HSE06 ΔSCF on r²SCAN geometries run on a-InGaO (In:Ga = 3:1), O atom (of those within 4 Å) whose 1s level changes most at interstitial H (charge -1) (remark: not checked against measurements; a learned potential made the glass; some sites may ionize in a larger cell; some sites aren't minima in HSE06; some sites include a lasting rearrangement of the glass; most sites probably have a lower form) finished: 1-sigma scatter of the oxygen 1s core-electron binding energy shift (ΔCEBE) across 34 sites = 0.40 eV